compound & system & method & remark & result \\
\hline
H_i point defect near the interface of a-HfO₂ on a-InGa₃Zn₂O₈ & 3.4 Å into the amorphous HfO2 from interface 2, bonded to 1 O at charge +1, bonded to 2 Hf at charge -1 & TASK & one site in one model; one charge is only metastable; the same calculation in HSE06 missed its lab check & (+1/0) charge transition level above the VBM of amorphous InGa₃Zn₂O₈ 4.70 eV; (+1/-1) charge transition level above the VBM of amorphous InGa₃Zn₂O₈ 2.87 eV \\
a-Al₂O₃/a-InGa₃Zn₂O₈ interface with a nearby oxygen vacancy & 3.0 Å into the amorphous Al2O3 from interface 1, at a site bonded to 3 Al & TASK & one site in one model; a metastable level in HSE06; the same calculation in HSE06 missed its lab check & (+1/0) charge transition level above the VBM of amorphous InGa₃Zn₂O₈ 2.11 eV \\